Task: estimate the PBEsol result for tetragonal GeZrN2 (#123).
Answer: ΘD (elastic) 511.8 K

Task: estimate the PBE result for rhombohedral LiSbS3 (#161).
Answer: ΘD (elastic) 317.5 K